Simulation summary

Within DD-RSH-CAM, magnesium in an interstitial position (Mg<sub>i</sub>) in AlGaSb<sub>2</sub> (space group P-4m2) (ordered phase of the alloy) (remark: the guest may have taken a host atom's site) is found to have a distance between Mg and its nearest neighbor Sb in the 0 charge state of 2.67 Å.